Calculated properties

V_O near the a-ZrO2/a-Al2O3 interface, 5.4 Å into the amorphous ZrO2 from interface 1, at a site bonded to 3 Zr | TASK (remark: one site in one model; a metastable level in HSE06; the glass itself may hold the carrier; a lower structure may be missing; the same calculation in HSE06 missed its lab check) | thermodynamic transition level ε(+2/+1) relative to the valence band maximum of amorphous ZrO2: 3.69 eV